Simulation summary

| Formula | Symmetry | System | Functional | Average nearest-neighbor distance [Å] | Minimum first-shell coordination distance d_min of Ni [Å] | Largest Ni–ligand distance in the first coordination shell [Å] |
|---|---|---|---|---|---|---|
| CuCo2Ni | Pmm2 | +1.12% shear strain between [100] and [001] | DFT (PBE) | 2.473 | 2.480 | 2.518 |